First-principles data

At the r2SCAN level, Li2Ag [P-3m1] shows a V/N of 16.2 Å3/atom.
According to r²SCAN, from the Fermi surface, tetragonal Sc$_{2}$ZrSi$_{2}$ [P4/mbm] has an average unscreened plasma frequency of 2.72 eV.
According to phonons at Γ and the response to a field (r²SCAN), trigonal LiCoS$_{2}$ [P-3m1] (temperature: 300, bands: hse06, carriers: holes, doping: 19) has a static dielectric constant used in AMSET of 15.5 and an effective polar optical phonon energy ħω_po of 45 meV.
According to r²SCAN+rVV10, orthorhombic ThReAl [Imma] has a V/N of 19.8 Å3/atom.
According to r2SCAN, orthorhombic TiTaB [Cmcm] has a net spin moment of 0.00 μ_B/atom.
According to r2SCAN, hexagonal Ni$_{2}$SnAs [P-6m2] has a net spin moment of 0.00 μ_B/atom.
At the r2SCAN level, tetragonal V$_{7}$Pt [I4/mmm] shows a net spin moment of 0.00 μ_B/atom.
At the r²SCAN+rVV10, for the best-conducting or the mean polarisation level, hexagonal Na$_{2}$BaCu$_{3}$P$_{3}$ [P-6m2] shows a lowest plasmon energy for the most conductive or the average polarisation of 12.68 eV.